Computed values

Task: estimate the r²SCAN result for cobalt incorporated on the aluminum sublattice (Co_Al) in AlN.
Answer: full width at half-maximum (FWHM) of the defect-related PL band at 300 K 0.56 eV and defect Huang-Rhys factor S 6.7

Task: estimate the r²SCAN result for palladium incorporated on the zirconium sublattice (Pd_Zr) in Zr2ON2 (#12).
Answer: full width at half-maximum (FWHM) of the defect-related PL band at 300 K 0.60 eV and defect Huang-Rhys factor S 18.1